Compound & Space group & Case & Functional & Remark & Result \\
\hline
Ge3Sn3N8 & P-6 & - & DFT (PBE) & doubtful & directionally averaged hole effective mass (harmonic mean) 1.884 m₀ \\
MgCdZn$_{4}$O$_{6}$ & Cm, #8 & - & RPBE & doubtful: it includes the strain energy of another functional's geometry & formation energy -1.58 eV/atom \\
PtCu & C2, #5 & - & DFT (LDA) & doubtful & DOS within ~0.4 eV of E$_{F}$ 0.704 states/eV per atom \\
NbMo$_{3}$S$_{8}$ & Pmm2, #25 & +2.4% biaxial strain parallel to (010) & r2SCAN+D3(BJ) & - & distance from S to its farthest first-shell neighbor 2.470 Å; strain perpendicular to the (010) plane -0.758 % \\